formula, symmetry, functional, remark, BaAs2F8–SrAs2F8 mixing energy (C2/m endmembers as reference) [meV/atom]
SrBaAs4F16, C2/m, TM, doubtful: it includes the strain energy of another functional's geometry, 11.05